r2SCAN+rVV10 gives a cubic lead titanate (100)/orthorhombic bismuth metasilicate (100) stack a closest atomic contact across the interface of 1.96 Å and a potential step due to the interface dipole of 1.25 eV.